Calculated properties

We ran PBEsol ΔSCF on r2SCAN+rVV10 geometries on an N atom (in C2H6N; bonded to 2 C, and to Si of the surface) of reacted ZrCp(NMe2)3 (split into C9H17FN2Zr (with F from the slab, on F) and C2H6N (on Si)) on Si(100)-(2×1), with one F on each dimer atom (coverage 0.85 per nm²) (remark: not checked against measurements; other products may be lower) and found that its ΔBE N 1s vs. isolated ZrCp(NMe2)3 molecule (N bonded to 2 C and Zr, 3-atom average) is 1.12 eV.
When Tc substituting for Ti in rutile TiO2 (spin-polarized, total moment 3 μB at charge state 0 and 2 μB at charge state -1) is calculated with HISS (remark: a lower electronic state was found; depends on the cell's size; the host also self-traps holes; such values missed their lab check), the vertical emission energy for radiative hole capture at charge state -1 is 2.56 eV.
When zinc interstitial in amorphous Nb2O5 (charge state +2, EF at midgap, averaged over the lowest-energy site of each cell) is calculated with HSE06 on r2SCAN geometries (remark: not checked against measurements; a learned potential made the glass), the solution energy referenced to the isolated Zn atom is -4.09 eV.
We ran DFT (r2SCAN) on an O atom (bonded to 2 Ga and 1 Zn; to 1 Ga and 2 Zn without the defect; 3.24 Å from the defect) at interstitial H (charge -1; as a hydroxyl; nearest metals Ga at 2.3 Å, Zn at 2.6 Å, Ga at 2.6 Å, In at 2.8 Å and In at 2.8 Å) in amorphous In-Ga-Zn-O (In:Ga:Zn = 2:1:3) (remark: not checked against measurements; a learned potential made the glass; metals trap two of the electrons, and in HSE06 such forms are almost never as stable as charge +1; includes a lasting rearrangement of the glass; without the cell's charged background, about 0.2 eV higher per unit of positive charge; with the core hole its sign may differ) and found that its initial-state contribution to the O 1s binding energy shift from the average over O atoms in the defect-free film is -0.14 eV and its defect-induced initial-state shift in the O 1s binding energy of the same atom is 0.30 eV.
We ran DD-RSH-CAM on Au substituting for Al in ordered AlSb0.125As0.875 (F-43m, cubic) (site 16e of an ordered alloy, neighbours 3×As and 1×Sb, ⟨d⟩ = 2.49 Å) (remark: this charge state isn't settled) and found that its shortest Au–As separation, defect charge +1 is 2.49 Å, its off-centre displacement of the Au atom at charge +1 is 0.17 Å, its shortest Au–As separation, defect charge 0 is 2.49 Å, its off-centre displacement of the Au atom at charge 0 is 0.20 Å, its shortest Au–As separation, defect charge -1 is 2.51 Å and its off-centre displacement of the Au atom at charge -1 is 0.19 Å.
We ran PBEsol on HSE06 geometries on P on N's site next to interstitial Be in wurtzite GaN (P63mc) (charge +1, spin 1/2, about Cs symmetry, nucleus: Ga with 4 N at 1.93 to 1.94 Å, 4.57 Å from the atom with the most spin) (remark: this charge is never the stable one) and found that its ⁶⁹Ga quadrupole coupling constant is -4.72 MHz and its spin density integrated over the atom's Voronoi cell is 0.009 electrons.
We ran HSE06 on r2SCAN geometries on 4H-SiC (P63mc) with Se on 6.25% of the Si sites (3.0×10²¹ cm⁻³) (periodic array of neutral dopants, site beside 4 C (quasi-cubic), at the undoped r2SCAN lattice, site symmetry m, no spin-orbit coupling) (remark: not checked against measurements) and found that its computed host Eg without dopants is 3.137 eV.
When Tc substituting for Al in w-AlN (spin-polarized, total moment 1 μB at charge state +1 and 0 μB at charge state 0) is calculated with DD-r2SCAN (remark: such values missed their lab check), the photon energy of vertical emission on electron capture at charge +1, if radiative is 2.58 eV, the vertical absorption energy for exciting an electron from the defect at charge 0 to the conduction band is 4.00 eV, the vertical emission energy for radiative hole capture at charge state 0 is 2.65 eV and the E_abs for hole photoemission to the valence band from q = +1 (vertical) is 4.07 eV.
When HNMe2 adsorbed on InP(100)-(2×2), ending in P dimers with one H each (undissociated, 0.72 molecules/nm²) is calculated with rev-vdW-DF2//r2SCAN+rVV10 (remark: not checked against measurements), the adsorption energy, negative when adsorption is favourable is -0.54 eV.
When an O vacancy with added H near the interface of amorphous HfO2 on amorphous SiO2 (model 2) (0.3 Å into the amorphous HfO2 from interface 1) is calculated with DFT (r2SCAN) (remark: one site in one model; a lower structure may be missing; the passivant doesn't stay bonded at the defect; an unsure charge correction; not checked against measurements), the hydrogen binding energy (positive when bound, relative to the free atom) for EF at the top of the valence band of amorphous HfO2 is 4.16 eV.
We ran harmonic transition-state theory on RPBE//rev-vdW-DF2 on Si2H6* → SiH3SiH2* + H* on Ir(111) with 2.5 Me-amd per nm² (1.61 nm² cell, Me-amd: N,N'-dimethylacetamidinate) (remark: it may split as it lands; the saddle is mainly another motion than the bond's breaking; further bonds break past the saddle; the reactant is unbound in this method, so this means little) and found that its 200 °C forward rate constant, log10(k/s⁻¹) is 4.3, its 300 °C forward rate constant, log10(k/s⁻¹) is 5.5 and its 400 °C forward rate constant, log10(k/s⁻¹) is 6.3.
We ran DFT (r2SCAN) on a Ga atom (bonded to 4 O; 3.09 Å from the defect) at an O vacancy (charge 0; the missing O was bonded to 1 Ga and 2 Zn; nearest metals Zn at 1.4 Å, Ga at 1.7 Å, Zn at 1.9 Å, Ga at 3.1 Å and Ga at 3.4 Å) in amorphous Ga-Zn oxide (Ga:Zn = 1:1) (remark: such values missed their lab check; a learned potential made the glass) and found that its ⁷¹Ga QCC (C_Q) is 11.0 MHz and its ηQ is 0.58.